Calculated properties

[MS-PBEl] YLuSc2In2O (space group Cmcm): electronic density of states near the Fermi level (within about 0.4 eV) = 0.490 states/eV per atom
[r2SCAN] W3Mo3RuIr (space group R3), neutral vacancy on the iridium sublattice, 32-atom cell: electronic density of states near the Fermi level (within about 0.4 eV) = 0.929 states/eV per atom
[vdW-DF3-opt2] Nb4NiP (space group P4/mcc), neutral oxygen interstitial, 24-atom cell: electronic density of states near the Fermi level (within about 0.4 eV) = 0.786 states/eV per atom
[OFR2] La3IrAu (space group Cmcm), neutral Ir-on-La antisite (4-fold site), 30-atom cell: electronic density of states near the Fermi level (within about 0.4 eV) = 0.877 states/eV per atom
[HSE06] AgInSe2 (silver indium selenide) (space group R-3m), scandium substitutional on silver, 25% Sc: electronic density of states near the Fermi level (within about 0.4 eV) = 0.207 states/eV per atom
[HSE06] Ga3B5N4As4 (space group Cm), neutral As-on-Ga antisite (next to 1 N), 32-atom cell (remark: doubtful): electronic density of states near the Fermi level (within about 0.4 eV) = 0.062 states/eV per atom
[r2SCAN] LaSnBi2 (space group P4/mmm), neutral Bi interstitial, 32-atom cell: electronic density of states near the Fermi level (within about 0.4 eV) = 0.487 states/eV per atom
[LDA] V3AlC2 (space group P63/mmc): electronic density of states near the Fermi level (within about 0.4 eV) = 0.520 states/eV per atom
[GAM] HfZrCN (space group I-4m2): electronic density of states near the Fermi level (within about 0.4 eV) = 0.242 states/eV per atom
[HSE06] TaNbC (space group P3m1), vanadium substitutional on niobium, 16.7% V: electronic density of states near the Fermi level (within about 0.4 eV) = 0.236 states/eV per atom
[r2SCAN] CaPtGa (space group P-6m2), neutral vacancy on the platinum sublattice, 36-atom cell: electronic density of states near the Fermi level (within about 0.4 eV) = 0.535 states/eV per atom
[PBEsol] SrGaSi (space group I41md), neutral C interstitial, 30-atom cell: electronic density of states near the Fermi level (within about 0.4 eV) = 0.376 states/eV per atom
[PBEsol] Ag3Cu2 (space group R-3m), zinc substitutional on copper (next to 3 Ag and 9 Cu), 1 in 16: electronic density of states near the Fermi level (within about 0.4 eV) = 0.296 states/eV per atom
[N12] TiIrP (space group Pnma): electronic density of states near the Fermi level (within about 0.4 eV) = 0.428 states/eV per atom
[r2SCAN] SrYPt2P2 (space group P-3m1): electronic density of states near the Fermi level (within about 0.4 eV) = 0.287 states/eV per atom
[HISS] YCuZn (space group P31m): electronic density of states near the Fermi level (within about 0.4 eV) = 0.549 states/eV per atom
[PBEsol] Hf3ZrTi2N6 (space group P1), neutral vacancy on the titanium sublattice (site 1 of 2), 36-atom cell: electronic density of states near the Fermi level (within about 0.4 eV) = 0.299 states/eV per atom
[MS-PBEl] Ta2WSe4Te2 (space group P3m1), phosphorus substitutional on tellurium (site 1 of 2), 1 in 8 (remark: doubtful: the cells may differ in a second way, such as a distortion that only some of them made, so their differences needn't come from the stated change): electronic density of states near the Fermi level (within about 0.4 eV) = 0.532 states/eV per atom
[HSE03] Pd3CuSe6 (space group R3): electronic density of states near the Fermi level (within about 0.4 eV) = 0.345 states/eV per atom
[PBEsol] ScFe5Ga7 (space group Cm): electronic density of states near the Fermi level (within about 0.4 eV) = 0.634 states/eV per atom, spin polarization near the Fermi level = -18.89 %, max. atomic spin moment ms = 2.169 μB
[r2SCAN] TaRu2RhAl2 (space group P4mm), neutral vacancy on the rhodium sublattice (site 1 of 2), 48-atom cell: electronic density of states near the Fermi level (within about 0.4 eV) = 0.527 states/eV per atom
[mBEEF] BaSbAs2 (space group C2/m), neutral hydrogen interstitial, 32-atom cell: electronic density of states near the Fermi level (within about 0.4 eV) = 0.232 states/eV per atom
[HSE06] Ti2Ga (space group Cmcm): electronic density of states near the Fermi level (within about 0.4 eV) = 0.565 states/eV per atom
[HSE06] AgCuSnTe3 (space group P21/m), neutral vacancy on the copper sublattice, 24-atom cell (remark: doubtful: the cells may differ in a second way, such as a distortion that only some of them made, so their differences needn't come from the stated change): electronic density of states near the Fermi level (within about 0.4 eV) = 0.408 states/eV per atom
[optPBE-vdW] Y3LuCu4C4 (space group I-42m): electronic density of states near the Fermi level (within about 0.4 eV) = 0.346 states/eV per atom
[optB86b-vdW] MgHfPd2 (space group P63/mmc), neutral Hf-on-Mg antisite, 32-atom cell: electronic density of states near the Fermi level (within about 0.4 eV) = 0.613 states/eV per atom
[HSE06] Ti4SnTe8 (space group I-4m2), neutral Ti-on-Te antisite (3-fold site), 26-atom cell: electronic density of states near the Fermi level (within about 0.4 eV) = 0.144 states/eV per atom, spin polarization near the Fermi level = 31.76 %, total spin moment ms of the cell = 10.04 μB, max. atomic spin moment ms = 1.758 μB
[PBEsol] Ba4Sc3O10 (space group I4/mmm): electronic density of states near the Fermi level (within about 0.4 eV) = 0.951 states/eV per atom
[PBEsol] AuSn (space group Pnma), (001) face, 8.3 Å film: electronic density of states near the Fermi level (within about 0.4 eV) = 0.432 states/eV per atom
[LAK] anti-ThCr2Si2-type La2BiO2, niobium substitutional on lanthanum, 25% Nb: electronic density of states near the Fermi level (within about 0.4 eV) = 0.398 states/eV per atom
[r2SCAN] Ta3NbCr8 (space group P-4m2): electronic density of states near the Fermi level (within about 0.4 eV) = 0.976 states/eV per atom, alloy formation enthalpy from the Fd-3m parent compounds TaCr2 and NbCr2 = -0.255 meV per atom
[HISS] Mg2RhAl3 (space group R-3m), iridium substitutional on rhodium, 25% Ir: electronic density of states near the Fermi level (within about 0.4 eV) = 0.282 states/eV per atom